Computed values

We ran LAK on r²SCAN geometries on an O atom (bonded to 2 In and 1 Zn; 2.02 Å from the defect) at interstitial H (charge +1; as a hydroxyl; nearest metals Zn at 2.4 Å, Zn at 2.4 Å, Zn at 2.4 Å, Ga at 2.4 Å and In at 2.7 Å) in amorphous InGaZnO4 of low density (5.53 g/cm³) (remark: such values missed their lab check; a learned potential made the glass) and found that its electric quadrupole coupling constant C_Q of the O-17 nucleus is 3.95 MHz.